SrGe$_{7}$P$_{12}$ in R$\bar{3}$, No. 148 was studied in r2SCAN meta-GGA, where its bandgap pressure coefficient α$_{P}$ equals 10.8 meV/GPa, its computed band-gap deformation potential dE_g/d ln V equals -0.53 eV, its computed rate of change of the minimum vertical gap with the natural logarithm of volume equals -0.41 eV and its inverse volume compressibility equals 49.0 GPa.
PdSr$_{2}$TeO$_{6}$ in C2/m, No. 12 was studied in r2SCAN meta-GGA, where its bandgap pressure coefficient α$_{P}$ equals 31.2 meV/GPa, its computed band-gap deformation potential dE_g/d ln V equals -3.55 eV, its computed rate of change of the minimum vertical gap with the natural logarithm of volume equals -3.55 eV and its inverse volume compressibility equals 114 GPa.
Ni$_{4}$TiHf$_{2}$Sb$_{4}$ in I$\bar{4}$2m, No. 121 was studied in r2SCAN meta-GGA, where its bandgap pressure coefficient α$_{P}$ equals -0.6 meV/GPa, its computed band-gap deformation potential dE_g/d ln V equals 0.08 eV, its computed rate of change of the minimum vertical gap with the natural logarithm of volume equals -1.06 eV and its inverse volume compressibility equals 123 GPa.
Within r2SCAN meta-GGA, ScAgSe$_{2}$ in R3m, No. 160 is found to have a bandgap pressure coefficient α$_{P}$ of -48.5 meV/GPa, a computed band-gap deformation potential dE_g/d ln V of 3.00 eV, a computed rate of change of the minimum vertical gap with the natural logarithm of volume of 2.07 eV and an inverse volume compressibility of 61.9 GPa.
WTeSe in P-6m2 was studied in r²SCAN+rVV10, where its bandgap pressure coefficient α$_{P}$ equals 44.8 meV/GPa, its computed band-gap deformation potential dE_g/d ln V equals -1.67 eV, its computed rate of change of the minimum vertical gap with the natural logarithm of volume equals -1.67 eV and its inverse volume compressibility equals 37.2 GPa.
Within r²SCAN+rVV10, Sn$_{2}$Ba$_{5}$P$_{6}$ in Pbam, No. 55 is found to have a bandgap pressure coefficient α$_{P}$ of 4.2 meV/GPa, a computed band-gap deformation potential dE_g/d ln V of -0.18 eV, a computed rate of change of the minimum vertical gap with the natural logarithm of volume of -0.18 eV and an inverse volume compressibility of 42.8 GPa.
Within r²SCAN+U, Mn$_{2}$Ge$_{3}$O$_{8}$ in C2/m, No. 12 is found to have a bandgap pressure coefficient α$_{P}$ of 22.6 meV/GPa, a computed band-gap deformation potential dE_g/d ln V of -3.65 eV, a computed rate of change of the minimum vertical gap with the natural logarithm of volume of -3.65 eV, a d ln M/d ln V of 0.04 and an inverse volume compressibility of 161 GPa.
TaFeLaCaO$_{6}$ in Pc, No. 7 was studied in r²SCAN+U, where its bandgap pressure coefficient α$_{P}$ equals -27.0 meV/GPa, its computed band-gap deformation potential dE_g/d ln V equals 4.20 eV, its computed rate of change of the minimum vertical gap with the natural logarithm of volume equals 3.59 eV, its d ln M/d ln V equals 0.01 and its inverse volume compressibility equals 156 GPa.
LiGdSe2 in R-3m was studied in r2SCAN meta-GGA, where its bandgap pressure coefficient α$_{P}$ equals -98.9 meV/GPa, its computed band-gap deformation potential dE_g/d ln V equals 4.15 eV, its computed rate of change of the minimum vertical gap with the natural logarithm of volume equals 4.18 eV, its d ln M/d ln V equals 0.01 and its inverse volume compressibility equals 42.0 GPa.
Within r²SCAN+rVV10, ZnSr$_{2}$SbN in P2$_{1}$/m, No. 11 is found to have a bandgap pressure coefficient α$_{P}$ of -20.1 meV/GPa, a computed band-gap deformation potential dE_g/d ln V of 1.02 eV, a computed rate of change of the minimum vertical gap with the natural logarithm of volume of 1.12 eV and an inverse volume compressibility of 50.8 GPa.
Within r²SCAN+U+rVV10, MoO$_{9}$HS$_{2}$ in P2$_{1}$/c, No. 14 is found to have a bandgap pressure coefficient α$_{P}$ of 8.4 meV/GPa, a computed band-gap deformation potential dE_g/d ln V of -0.31 eV, a computed rate of change of the minimum vertical gap with the natural logarithm of volume of -0.19 eV, a d ln M/d ln V of 0.08 and an inverse volume compressibility of 37.4 GPa.
Within r2SCAN meta-GGA, BeBaSiO$_{4}$ in Cm, No. 8 is found to have a bandgap pressure coefficient α$_{P}$ of 59.2 meV/GPa, a computed band-gap deformation potential dE_g/d ln V of -5.47 eV, a computed rate of change of the minimum vertical gap with the natural logarithm of volume of -5.29 eV and an inverse volume compressibility of 92.4 GPa.